Within r²SCAN, Ba6PtAu2S (#146) is found to have an average Bader volume per Ba atom of 37.7 Å3, an average Bader volume per Pt atom of 46.0 Å3, an average Bader volume per Au atom of 53.8 Å3 and an average Bader volume per S atom of 38.4 Å3.
Rh3P2 (#115) was studied in r²SCAN, where its average Bader volume per Rh atom equals 14.6 Å3 and its average Bader volume per P atom equals 12.9 Å3.
HfNbO4 (#14) was studied in r²SCAN, where its average Bader volume per Hf atom equals 10.0 Å3, its average Bader volume per Nb atom equals 10.6 Å3 and its average Bader volume per O atom equals 13.3 Å3.
Within r2SCAN+U, Co2SiO4 (#227) is found to have an average Bader volume per Co atom of 8.5 Å3, an average Bader volume per Si atom of 2.9 Å3 and an average Bader volume per O atom of 11.9 Å3.